Simulation summary

r²SCAN ΔSCF on r²SCAN+rVV10 geometries gives a surface Ru atom (bonded to 9 Ru, and to Hf of the adsorbate; 0.1 Å above the adsorbate-free surface's top heavy atom) beside intact adsorbed Hf(MeCp)2Me(OMe) on adsorbate-free Ru(0001) (surface coverage 0.63 nm⁻²) (remark: its lab check passed, but had no case like this; partly dissociated, with a bond stretched by over 18%; at best metastable, as a reacted form is lower) a BE(Ru 3d5/2) relative to the Fermi edge with single-line experimental calibration of 279.62 eV, a binding energy offset of the ruthenium 3d5/2 photoemission peak from the substrate's own peak of -0.38 eV, an initial-state contribution to the Ru 3d5/2 core-level shift relative to the substrate peak of -0.30 eV and a final-state contribution to the Ru 3d5/2 core-level shift relative to the substrate peak of -0.08 eV.